- underdense amorphous InGaZnO₄ of density 4.75 g/cm³, Ga atom (bonded to 4 O; 3.61 Å from the defect) at interstitial H (charge -1; as H on metal; nearest metals In at 1.8 Å, Ga at 2.8 Å, In at 3.1 Å, In at 3.1 Å and Zn at 3.2 Å): r²SCAN (remark: not checked against measurements; a learned potential made the glass; usually not the lowest form at this charge; without the cell's charged background, about 0.2 eV higher per unit of positive charge; with the core hole its sign may differ) Ga 1s XPS binding energy shift (initial-state approximation) referenced to the mean of all Ga sites in the defect-free film -0.21 eV, ΔEB(Ga 1s, initial state) with respect to the same site in the defect-free cell -0.05 eV